Simulation summary

* hauerite (MnS$_2$) (space group Pa-3, no. 205): vdW-DF2 spin contribution to the Mn magnetic moment 4.13 μ_B; vs lab value: ordered moment = 5 μB (pyrite, for Mn)